{"formula": "Zr2CS MAX phase", "sg": "P63/mmc", "case": "(11-20) surface, 6.8 Å film", "xc": "DFT (r2SCAN)", "work function φ [eV]": 3.23}
{"formula": "Mg15PTe16", "sg": "R3m, No. 160", "xc": "DFT (r2SCAN)", "maximum local spin moment [Bohr magnetons]": 0.485}